First-principles data

r2SCAN meta-GGA gives oxygen vacancy in amorphous mixed Ga–Zn oxide, metal ratio Ga:Zn = 5:1 (remark: a learned potential made the glass; not checked against measurements) a standard deviation across sites of the minimum activation energy for a single vacancy jump, in the +2 charge state of 0.35 eV.
one-shot HSE06 on r2SCAN+rVV10 orbitals and geometries predicts that a t-Hf$_{0.5}$Zr$_{0.5}$O$_2$ (110) slab in vacuum (P42/nmc, 12 cation layers) (indices based on a 3.6 × 3.6 × 5.2 Å unit cell, layered Hf/Zr ordering, bare surfaces) (remark: not checked against measurements; it may have no barrier to the lower form; only metastable; the k-mesh can miss a band edge) has a χ (bulk CBM, two-surface average) of 2.63 eV.
DD-RSH-CAM predicts that Bi$_{Mg}$ in MgZnSe$_2$ (P$\bar{4}$m2, tetragonal) (alloy with an ordered atomic arrangement) (remark: a lower state may be missing) has a zero-phonon line for hole capture in charge state 0 of 2.72 eV, a reorganization energy for hole capture by the q = 0 defect of 0.82 eV, an average phonon energy for hole capture in charge state 0 of 16 meV, a lower limit on the Huang–Rhys factor for hole capture by a center of charge 0 of 51.1, a classical barrier height E$_b$ for nonradiative h⁺ capture at q = 0 of 1.09 eV and a photoluminescence peak energy for radiative recombination of a valence-band hole with the defect in charge state 0 of 1.90 eV.
RPBE on r2SCAN geometries predicts that Nb on Ti's site in TiC (Fm-3m) (remark: not checked against measurements) has a heat of solution of niobium (references: bulk Nb and bulk Ti) of 0.16 eV.
HISS gives fluorine on the nitrogen site near the Al$_2$O$_3$/GaN(0001) interface (4.7 Å deep in GaN, interface 1, Ga-face (0001) GaN/Al$_2$O$_3$) (remark: one site in one model; a metastable level in HSE06; the same calculation in HSE06 missed its lab check) an E$_t$ − E$_v$ (+2/+1), GaN of 3.27 eV and an E$_t$ − E$_v$ (+1/0), GaN of 2.90 eV.
LDA on r2SCAN+rVV10 geometries gives a shorted capacitor of polar (Pca21) Hf0.5Zr0.5O2 (001) on Ti-ended TiN(111) and under Pd(111) (8 cation planes thick, ordered alloy, rock-salt TiN and fcc Pd strained to fit the film, abrupt single-domain model, polarization counted from cubic fluorite, polarized toward the top interface) (remark: the same calculation in HSE06 missed its lab check; the top electrode is strained by up to 5.4%) a Schottky barrier for electrons Φ$_{Bn}$ (P away from the contact) of 0.99 eV, an electron Schottky barrier height with polarization pointing toward the interface of 3.02 eV, a hole barrier height for polarization directed away from the interface of 3.08 eV and a hole barrier height for polarization directed toward the interface of 1.05 eV.
LAK on r2SCAN geometries gives an O atom (bonded to 2 In and 2 Zn at 1.97 to 2.19 Å) in In-Ga-Zn oxide (amorphous, 2:1:3 metal atomic ratio) (undefected host, quenched structure no. 7) (remark: such values missed their lab check; a learned potential made the glass) a ¹⁷O quadrupolar coupling constant C_Q of -2.49 MHz.
r2SCAN meta-GGA predicts that amorphous SnO$_2$ with one added Co atom (in charge state +2, mean value across supercells) (remark: a learned potential made the glass) has a Bader atomic charge of Co at the TS of the hop of 1.25 e, a total spin moment at the transition state (TS) of the hop of 3 μB, a Co nearest-neighbor distance at the top of the migration barrier of 1.81 Å and an elastic strain energy of the glass network at the migration transition state of 2.98 eV.
HSE06 hybrid DFT predicts that Os$_{Ti}$ in rutile titanium dioxide (P4$_2$/mnm, tetragonal) (charge 0, spin 1, about D2h symmetry, nucleus: O with 3 Ti at 1.90 to 1.99 Å, 5.39 Å from the atom with the most spin, mean of 4 alike) has a smallest-magnitude principal value of the ¹⁷O hyperfine tensor of -0.04 MHz, a ¹⁷O A-tensor eigenvalue of intermediate magnitude of -0.13 MHz, an oxygen-17 hyperfine interaction tensor eigenvalue farthest from zero of -0.79 MHz and a core correction A$_{1c}$ to the ¹⁷O Fermi-contact hyperfine coupling of 0.18 MHz.
r2SCAN on r2SCAN+rVV10 geometries gives a Si atom (in C2H8NSi; bonded to 2 H and N, and to O of the surface) of reacted SiH3(NMe2) (split into C2H8NSi (on O) and H (on Si)) on dried amorphous SiO$_2$ substrate with exposed, strained silicon sites and 1.4 × 10¹⁴ free OH groups per cm² (surface coverage 0.69 nm⁻²) (remark: one small patch, and a learned potential made the glass; the surface is metastable, as it has a lower form; other products may be lower) an initial-state Bader charge of Si (no core hole) of 2.90 e, a final-state Bader charge of Si, including the core-hole charge of 2.55 e and an adsorbate's uptake of Bader electrons in response to core ionisation (overstates the charge transfer) of 0.23.
r2SCAN meta-GGA predicts that Mg-Si co-doped wurtzite GaN with 8.33% Mg and 8.33% Si on the cation sites ((0001) layer under equibiaxial strain of +2%, one Ga$_{40}$Mg$_4$Si$_4$N$_{48}$ special quasi-random cell, domain-wall-free polarity inversion through the h-BN-like layered structure) (remark: not checked against measurements) has a ΔE$_{sw}$ (switching barrier) of 446.8 meV per formula unit, an energy of the switched state referenced to the as-built state, dopants staying on the same sites of 2.2 meV per formula unit and a c-axis spontaneous polarization, half the polarization change on switching of 126.9 μC/cm2.
transition-state theory on rev-vdW-DF2//r2SCAN+rVV10 gives the etch step (*Ge)(*GeH)2Ge• + CH3Cl(g) → (*Ge)(*GeH)2GeCl + CH3(g) (the dangling bond taking Cl from CH3Cl) on Ge(110), with one H on each top Ge atom (1.36 nm² cell) (remark: r2SCAN+rVV10 missed its lab check on barriers; semilocal DFT tends to lower or remove radicals' barriers) a log₁₀[r(1 Torr, 25 °C)/s⁻¹] for reaction from the gas phase (r per free site) of 0.4, a log₁₀[r(1 Torr, 250 °C)/s⁻¹] for reaction from the gas phase (r per free site) of 1.8, a log₁₀[r(1 Torr, 600 °C)/s⁻¹] for reaction from the gas phase (r per free site) of 2.9, a log base 10 of the per-second reaction rate constant of the adsorbed species at 25 °C of 6.3 and a log base 10 of the per-second reaction rate constant of the adsorbed species at 250 °C of 9.0.